Computed values

Formula, Symmetry, System, Functional, Remark, Result
zincblende GeSi, F-43m, Se on the Ge site, the study of a defect in HSE06 (with r2SCAN's lattice and size correction), -, "donor level below the CBM (HSE06) 0.22 eV; min(ET − EV, EC − ET) for the deepest defect level in HSE06 0.46 eV"
As3In4P, Pmm2, Ge on the In site, a hydrogen-like model (on r2SCAN+rVV10's band mass), a hydrogen-like estimate, "donor level below the CBM (HSE06) 0.00 eV; min(ET − EV, EC − ET) for the deepest defect level in HSE06 0.00 eV"
Mg3N2, Ia-3, Sb on Mg's site, a hydrogen-like model (on r2SCAN's band mass), a hydrogen-like estimate, donor level below the CBM (HSE06) 0.03 eV
Ho3NOSe2, C2/m, F in an interstitial position, the study of a defect in HSE06 (with r2SCAN's lattice and size correction), 4f levels left out, "donor level below the CBM (HSE06) 2.16 eV; HSE06 acceptor ionisation energy of the defect, measured from the top of the valence band 0.83 eV; min(ET − EV, EC − ET) for the deepest defect level in HSE06 0.83 eV"
Al2InN3, Cmc21, vanadium on the In site, the study of a defect in HSE06 (with r2SCAN's lattice and size correction), -, "donor level below the CBM (HSE06) 1.64 eV; min(ET − EV, EC − ET) for the deepest defect level in HSE06 1.64 eV"
SeTeZn2, R3m, Si on the Zn site, the study of a defect in HSE06 (with r2SCAN's lattice and size correction), -, "donor level below the CBM (HSE06) 0.72 eV; min(ET − EV, EC − ET) for the deepest defect level in HSE06 0.72 eV"
Sr3SiO, Pnma, F on O's site, a hydrogen-like model (on r2SCAN+rVV10's band mass), a hydrogen-like estimate, "donor level below the CBM (HSE06) 0.00 eV; min(ET − EV, EC − ET) for the deepest defect level in HSE06 0.00 eV"
zirconium dioxide (ZrO2), Pca21, Tc on the Zr site, the study of a defect in HSE06 (with r2SCAN's lattice and size correction), -, "donor level below the CBM (HSE06) 3.49 eV; HSE06 acceptor ionisation energy of the defect, measured from the top of the valence band 3.82 eV; min(ET − EV, EC − ET) for the deepest defect level in HSE06 2.02 eV"
N2ScY, R-3m, Te on the N site, a hydrogen-like model (on r2SCAN's band mass), a hydrogen-like estimate, "donor level below the CBM (HSE06) 0.00 eV; min(ET − EV, EC − ET) for the deepest defect level in HSE06 0.00 eV"
BST50 (BaSrTi2O6), I4mm, Ba vacancy, the study of a defect in HSE06 (with r2SCAN's lattice and size correction), -, "donor level below the CBM (HSE06) 2.73 eV; HSE06 acceptor ionisation energy of the defect, measured from the top of the valence band 0.65 eV; min(ET − EV, EC − ET) for the deepest defect level in HSE06 0.65 eV"
tungsten sulfoselenide (WSeS), P-3m1, Na in an interstitial position, a hydrogen-like model (on r2SCAN+rVV10's band mass), a hydrogen-like estimate, "donor level below the CBM (HSE06) 0.07 eV; min(ET − EV, EC − ET) for the deepest defect level in HSE06 0.07 eV"
BeTe2Zn, P-4m2, Al on the Be site, the study of a defect in HSE06 (with r2SCAN+rVV10's lattice and size correction), -, "donor level below the CBM (HSE06) 0.28 eV; HSE06 acceptor ionisation energy of the defect, measured from the top of the valence band 2.23 eV; min(ET − EV, EC − ET) for the deepest defect level in HSE06 0.28 eV"
CaMo2O7, P21, vanadium on the Mo site, the study of a defect in HSE06 (with r2SCAN's lattice and size correction), -, "donor level below the CBM (HSE06) 3.39 eV; HSE06 acceptor ionisation energy of the defect, measured from the top of the valence band 1.89 eV; min(ET − EV, EC − ET) for the deepest defect level in HSE06 1.89 eV"
CdS3Zn2, Cc, vanadium on the Zn site, the study of a defect in HSE06 (with r2SCAN's lattice and size correction), -, "donor level below the CBM (HSE06) 1.11 eV; min(ET − EV, EC − ET) for the deepest defect level in HSE06 1.11 eV"
Ag3S4Sb, Pmn21, O in an interstitial position, the study of a defect in HSE06 (with r2SCAN's lattice and size correction), -, "donor level below the CBM (HSE06) 1.08 eV; min(ET − EV, EC − ET) for the deepest defect level in HSE06 0.28 eV"
ZnInAlO4, Cmcm, Mn on Zn's site, the study of a defect in HSE06 (in r2SCAN's lattice), -, "donor level below the CBM (HSE06) 2.25 eV; min(ET − EV, EC − ET) for the deepest defect level in HSE06 1.09 eV"
iridium pernitride (IrN2), P21/c, H in an interstitial position, the study of a defect in HSE06 (with r2SCAN's lattice and size correction), -, "donor level below the CBM (HSE06) 0.32 eV; min(ET − EV, EC − ET) for the deepest defect level in HSE06 0.32 eV; E_f(H_i⁺, EF = E_VBM) from HSE06 referenced to H2(g) 1.70 eV"
Mg3ZnO4, Pm-3m, Sb on Zn's site, a hydrogen-like model (on r2SCAN's band mass), a hydrogen-like estimate, donor level below the CBM (HSE06) 0.03 eV
In5Sb3SnTe, P1, As in an interstitial position, a hydrogen-like model (on r2SCAN+rVV10's band mass), a hydrogen-like estimate, "donor level below the CBM (HSE06) 0.00 eV; min(ET − EV, EC − ET) for the deepest defect level in HSE06 0.00 eV"
tetradymite (Bi14Te13S8), R-3, Mo on Bi's site, the study of a defect in HSE06 (with r2SCAN+rVV10's lattice and size correction), -, "donor level below the CBM (HSE06) 0.67 eV; min(ET − EV, EC − ET) for the deepest defect level in HSE06 0.16 eV"
B2CaHfO6, R-3, Sb on the Hf site, the study of a defect in HSE06 (with r2SCAN's lattice and size correction), -, "donor level below the CBM (HSE06) 3.02 eV; HSE06 acceptor ionisation energy of the defect, measured from the top of the valence band 3.97 eV; min(ET − EV, EC − ET) for the deepest defect level in HSE06 3.02 eV"
β-aluminium titanate, -, F in an interstitial position, the study of a defect in HSE06 (with r2SCAN's lattice and size correction), -, "donor level below the CBM (HSE06) 3.46 eV; HSE06 acceptor ionisation energy of the defect, measured from the top of the valence band 1.39 eV; min(ET − EV, EC − ET) for the deepest defect level in HSE06 1.39 eV"
AsGaInP, R3m, W on the In site, the study of a defect in HSE06 (with r2SCAN+rVV10's lattice and size correction), -, "donor level below the CBM (HSE06) 0.03 eV; min(ET − EV, EC − ET) for the deepest defect level in HSE06 0.03 eV"
ecandrewsite (zinc metatitanate), -, Nb on the Ti site, the study of a defect in HSE06 (with r2SCAN's lattice and size correction), -, "donor level below the CBM (HSE06) 0.83 eV; HSE06 acceptor ionisation energy of the defect, measured from the top of the valence band 4.35 eV; min(ET − EV, EC − ET) for the deepest defect level in HSE06 0.83 eV"